DFT results

| formula | space group | case | method | result |
|---|---|---|---|---|
| CaHN | Pnma | - | r2SCAN+D4 | lowest optical-branch frequency at the BZ center (negative for an imaginary mode) 140.7 1/cm; mean clamped-ion dielectric constant 4.359; long-wavelength refractive index n∞ averaged over polarisation directions 2.088 |
| ordered NaBa0.5Sr0.5Sb | P-4m2 | - | PET-OMAD-S (machine-learned potential) | lowest optical-branch frequency at the BZ center (negative for an imaginary mode) 48.03 1/cm |
| CuGeP2 | I-42d | - | GGA-PBEsol | lowest optical-branch frequency at the BZ center (negative for an imaginary mode) 97.22 1/cm; ρph(300 K) in the ab plane 31.05 micro-ohm cm; 300 K lattice-scattering resistivity along c 26.60 micro-ohm cm; electron-phonon coupling strength λ 0.571; mean free path of electrons at 300 K 5.455 nm |
| CaZr2Pd2 | I4/mmm | - | HSE | lowest optical-branch frequency at the BZ center (negative for an imaginary mode) 115.9 1/cm |
| Sc2YAlO6 | R-3 | - | PET-MAD-S 1.6+D3(BJ) (machine-learned potential) | lowest optical-branch frequency at the BZ center (negative for an imaginary mode) 151.7 1/cm; average κL at 300 K 10.80 W m⁻¹ K⁻¹; κ_lat ⊥ c at 300 K 11.34 W m⁻¹ K⁻¹; c-axis κ_lat at 300 K 9.729 W m⁻¹ K⁻¹; average lattice thermal conductivity of the isotopically pure crystal at 300 K 10.81 W m⁻¹ K⁻¹ |
| Hf3PtS7Te | R3m | - | r²SCAN | lowest optical-branch frequency at the BZ center (negative for an imaginary mode) 56.68 1/cm |
| InZn4Al2 | C2/m | - | GGA-PBEsol | lowest optical-branch frequency at the BZ center (negative for an imaginary mode) 49.05 1/cm; electron-phonon coupling strength λ 0.786; mean free path of electrons at 300 K 7.728 nm |
| SrCo2B2N | I4/mmm | at 5 GPa | HSE | lowest optical-branch frequency at the BZ center (negative for an imaginary mode) 162.8 1/cm |